crystal; symmetry; case; functional; remark; result
isolated system of one neutral tungsten atom and one neutral platinum atom; -; spin treatment: unrestricted, state: lowest found; scalar-relativistic PBE0; unlike r2SCAN's; number of excess majority-spin electrons at a distance of 0.7 Å 6
Hf(HCl)(NH₂)Cl₃ adsorbed on the Hf/N-terminated HfN(100) surface; -; -; rev-vdW-DF2; "the program warned about an electronic state; some starts fell apart, so it may be short-lived"; "shortest Hf-N distance (adsorbate Hf, surface N) 2.14 Å; shortest Hf(adsorbate)–Hf(surface) bond length 3.17 Å; shortest Cl-Hf distance (adsorbate Cl, surface Hf) 2.62 Å; shortest N-Hf distance (adsorbate N, surface Hf) 2.27 Å; length of the longest Hf-Cl bond within the adsorbed species 2.90 Å; r(Cl–H) within the adsorbate 1.30 Å"
ZrCuGa; P6₃/mmc; -; r2SCAN meta-GGA; "not checked against measurements; the lattice has imaginary phonons at 295 K in one or more functionals"; "Fermi surface area (both spin channels included) 28.5 Å⁻²; v_F (Fermi-surface average) 4.48 ×10⁵ m/s; DOS at E_F 0.773 states/(eV atom)"
amorphous In-Ga-Zn oxide (In:Ga:Zn = 5:1:6); -; "Ga atom (bonded to 4 O; 3.71 Å from the defect) at an O vacancy (charge +2; the missing O was bonded to 2 In and 2 Zn; nearest metals In at 2.2 Å, Zn at 2.2 Å, Zn at 2.2 Å, In at 2.3 Å and Zn at 3.6 Å)"; r2SCAN meta-GGA; "such values missed their lab check; a learned potential made the glass; includes a lasting rearrangement of the glass"; "⁷¹Ga quadrupole coupling constant (C_Q) 34.0 MHz; electric-field-gradient (EFG) asymmetry η 0.05"
HfO₂:Mg (6.25 cat%) in the monoclinic P21/c phase with compensating V_O on 3.12% of sites; -; fully relaxed, single Hf₃₀Mg₂O₆₂ SQS; HSE06 on r2SCAN+rVV10 geometries; not checked against measurements; theoretical electronic band gap (counting any defect levels) 5.33 eV
5-layer stack of MoS2 in AbA BcB CbC BcB CaC stacking; -; sites labeled bottom to top, uppercase for anions and lowercase for cations; optB86b-vdW; not checked against measurements; "van der Waals gap between the facing atomic planes of layers 1 and 2 from the bottom 3.038 Å; van der Waals gap between the facing atomic planes of layers 2 and 3 from the bottom 3.058 Å; van der Waals gap between the facing atomic planes of layers 3 and 4 from the bottom 3.059 Å; van der Waals gap between the facing atomic planes of layers 4 and 5 from the bottom 3.039 Å"
(2×2)-O_hcp/Ru(0001) at θ_O = 0.25; -; "Si atom (in SiH; bonded to H, and to 3 Ru of the surface) of reacted SiH4 (split into SiH2 (on Ru) and 2 × H (on Ru)), coverage = 0.99/nm2"; r2SCAN on r2SCAN+rVV10 geometries; other products may be lower; "Si Bader charge (ground state) 1.69 e; final-state partial charge on Si from Bader analysis, including the charge of the core hole 0.52 e; change in adsorbate Bader electron population from the ground state to the core-hole state (overestimates electron transfer) 1.84"
zincblende Si₀.₅Ge₀.₅; F4̄3m; Ge vacancy neighboring F at an interstitial site (V_Ge–Fᵢ), ordered compound, not a random alloy, M_tot(q = -1) = 2 μB, M_tot(q = -2) = 1 μB; r2SCAN meta-GGA; "the spin is unsure; one charge would lose its carrier to a band; such values missed their lab check"; "lattice relaxation energy in charge state -1, starting from the relaxed structure of charge state -2 0.14 eV; dimensionless Huang–Rhys coupling constant S for the defect relaxing in charge state -1 from its charge -2 geometry 10; effective phonon energy ħΩ in charge state -1, along the -1/-2 configuration coordinate 14 meV; effective phonon energy ħΩ in charge state -2, along the -1/-2 configuration coordinate 13 meV; emission FWHM at 0 K for hole capture in charge state -2 0.10 eV"
B(AsH₃)⁺ + H dissociation channel of the isolated, rearranged BH(AsH₃)⁺ ion; -; -; ωB97M-V//ωB97X-D3(BJ); not checked against measurements; E_diss at 0 K 4.07 eV
gas-phase reaction Ba(NEt2)2 → BaH(NEt2) + EtN=CHMe; -; -; CCSD(T)//PBE0-D3(BJ); not checked against measurements; ΔH_rxn at 298 K 156.9 kJ/mol
amorphous SiO₂ surface bearing 4.1 OH groups per nm²; -; "reaction O-H* + Mo(cht)(CO)3 → O-Mo(CO)3(cht·H)* (Mo(cht)(CO)3 = tricarbonyl(cycloheptatriene)molybdenum) at a full inhibitor layer of bis(dimethylamino)dimethylsilane (bound by SiMe2(NMe2)2 + H* → SiC4H12N* + C2H7N; 2.1 per nm²), less one molecule per cell,, 1.45 nm² surface unit cell"; optB88-vdW//r2SCAN+rVV10; "not checked against measurements; one patch of a glass that a learned potential made; the reference layer relaxed to a lower form; the slab has a lower form"; reaction energy to the adsorbed products, relative to the separated reactants -0.47 eV
Hf(NMe2)4 adsorbed on bare amorphous InGaZnO4; -; molecular adsorption, coverage 0.86 nm⁻²; r2SCAN+rVV10; "partly dissociated, with a bond stretched by over 18%; one small patch, and a learned potential made the glass"; "shortest adsorbate–surface Hf–O distance 2.03 Å; shortest adsorbate–surface N–In distance 2.20 Å; shortest adsorbate–surface N–Zn distance 2.05 Å; shortest adsorbate–surface N–Ga distance 2.05 Å; largest change in hafnium-nitrogen bond length on adsorption 0.371 Å; largest change in carbon-nitrogen bond length on adsorption 0.037 Å"
cyclic CH₂CH₂CH₂CH₂CH₂CH₂CH₂CH₂ adsorbed on the Ir(211) surface; -; -; optB88-vdW//rev-vdW-DF2; the same calculation in rev-vdW-DF2 missed its lab check; "adsorption energy, with more negative values meaning stronger binding -1.08 eV; E_form using CH₄ gas and H₂ gas as references 4.38 eV"
reaction SnH₃(CF₃)(g) → SnH₂(CF₃)(g) + H(g); -; -; B2GP-PLYP-D3(BJ)//ωB97X-D3(BJ); not checked against measurements; BDE at 0 K 3.15 eV
Ni2Si; Pnma; (012) surface, outer planes as cut: Ni/Ni/Ni/Ni at depths of 0.0/0.1/0.5/0.6 Å, axes: 5.0 × 3.7 × 7.0 Å; optB88-vdW//rev-vdW-DF2; not checked against measurements; surface energy (at mid-range chemical potentials) 2.35 J/m2
otherwise clean Ge₀.₈₇₅Sn₀.₁₂₅(001)-(2×1) coherently strained to Ge (−1.9% strain); -; reaction H* + H* → H2(g) (recombinative desorption) at neighbouring atoms of two dimers in one row (Ge-H and Ge-H), surface cell area 2.56 nm²; r2SCAN+rVV10; "this method missed its lab check on barriers; a state with two lone dangling bonds may have a lower, spin-polarized form; one random arrangement of the alloy"; "reaction barrier 1.35 eV; backward barrier from the adsorbed products 0.35 eV"